compound	symmetry	theory	remark	incompressibility [GPa]	lab value
GeBi2S2Te2	R3m	LDA	-	46	-
cubic ordered Zn0.5Cd0.5In2O4	F-43m	MACE-MPA-0+D3(BJ) (machine-learned potential)	-	137	-
rhombohedral GaInO3	R-3	r2SCAN	-	202	-
monoclinic Fe3NiPt2	C2/m	PET-OMat-S (machine-learned potential)	-	178	-
Hf3ZrCN	Amm2	PET-OMat-S (machine-learned potential)	-	175	-
L10 AgPd	P4/mmm	PBE	-	126	-
trigonal AuInPdSn	P3m1	PET-MAD-S 1.6 (machine-learned potential)	-	89	-
triclinic B3C6N2P	P1	PET-OMAD-S (machine-learned potential)	-	323	-
SnSiGe2O8	C2	PBEsol	-	14	-
monoclinic ordered Ga1.5Al0.5AsBi	Cm	PBE	-	47	-
tetragonal CoNi2Pt3	P4/mmm	EAM (force field)	-	221	-
AlInS3	R3c	PBEsol	-	88	-
triclinic ordered HfSn0.5Si0.5O4	P-1	MACE-MPA-0 (machine-learned potential)	-	230	-
HfTa2C3	Immm	PET-OMat-S (machine-learned potential)	-	286	-
trigonal AgAs2Co	P-3m1	SevenNet-l3i5 (machine-learned potential)	-	99	-
orthorhombic LaSe3Y2	Immm	PET-OMAD-S (machine-learned potential)	-	75	-
PtPdSi2	Pmc21	PBEsol	-	183	-
zinc-blende mercury(II) telluride	-	PBEsol	-	42	bulk modulus 42.3 GPa (zincblende)
trigonal ordered ZnSe0.5Te0.5	P3m1	Stillinger-Weber (force field)	-	78	-
Nb4P4Se3S	C2	SevenNet-0 (machine-learned potential)	-	114	-
AlB4N5	R3m	GFN1-xTB (tight binding)	-	292	-
Ta2VC3	P-3m1	PBE	-	310	-
PbSnI4	P2/m	PBE+D3(BJ)	-	14	-
triclinic GeLuO7ScSi	P1	MACE-MPA-0 (machine-learned potential)	-	145	-
monoclinic Ni12Pd2Pt	C2/m	MACE-MPA-0 (machine-learned potential)	-	206	-
cubic ordered AlSb0.25As0.75	P-43m	MACE-MPA-0 (machine-learned potential)	-	70	-
trigonal ordered SnSe0.25S1.75	P3m1	rVV10	-	36	-
tetragonal BaBiSr	I4/mmm	PBEsol	-	23	-
monoclinic Al6As2PSb3	Cm	PBEsol	-	62	-
monoclinic Ge3PtSiTa2W	Pm	PET-OMat-S (machine-learned potential)	-	164	-
InGaAl2O6	Cm	MACE-MPA-0 (machine-learned potential)	doubtful: it relaxed to a cell whose proportions differ from the given one's by over 8%	148	-
ScInN2	P2/m	PET-OMat-S (machine-learned potential)	-	178	-